V3Cr3Ge2 (R32) was studied in MACE-MPA-0 (machine-learned potential), where its average volume per atom equals 12.7 Å³ per atom.

Within DFT-LDA, SrAu2GeTe4 (I222) is found to have an average volume per atom of 28.7 Å³ per atom.

Li2PbGeS3Se (Cc) was studied in WC (remark: doubtful: it includes the strain energy of another functional's geometry), where its energy per atom referenced to the Cm-ordered phase with 50% unlike pairs equals 2.712 meV/atom.

Within HSE, LaSO (Cmce) (strained +3.6% in shear between [100] and [001]) is found to have a calculated minimum direct energy gap of 3.133 eV, a strain energy per atom of 2.401 meV/atom and a shear stress σs of 1.094 GPa.

LaCu4In (Cmmm) was studied in DFT-LDA, where its electronic density of states near the Fermi level (within about 0.2 eV) equals 0.525 states/eV per atom.

Within rVV10, HfTi2SnS8 (P3m1) is found to have a calculated minimum direct energy gap of 0.475 eV.

Within MACE-MPA-0 (machine-learned potential), InBP2 (P-4m2) is found to have an average volume per atom of 18.0 Å³ per atom.

RbLiGeF6 (P312) (+2% (11-20) biaxial strain) was studied in GGA-PBEsol, where its calculated band gap equals 6.14 eV.

Within r²SCAN, YIn2Hf3C5N (P1) is found to have a calculated density of 9.448 g/cm³, an average nearest-neighbor distance ⟨dNN⟩ of 2.263 Å, a lattice parameter a of 5.776 Å, a lattice parameter b of 5.848 Å, a cell parameter along the c axis of 5.940 Å and an average nearest-neighbor distance at the 6-coordinate In site of 2.506 Å.

Within r²SCAN, In2PAs (P3m1) is found to have a C33 of 125.1 GPa, a C44 of 25.73 GPa, a VRH Poisson's ratio of 0.286, a HV (empirical estimate) of 4.713 GPa, a longitudinal sound speed in the polycrystalline material of 4.497 km/s and a polycrystalline transverse sound velocity of 2.463 km/s.

Fe5Al2C3 (R-3m) was studied in SevenNet-l3i5 (machine-learned potential), where its E_form equals -0.05 eV atom⁻¹.

Within vdW-DF-cx, In6Ga2N (Fm-3m) (remark: doubtful) is found to have an electronic density of states near the Fermi level (within about 0.2 eV) of 0.298 states/eV per atom.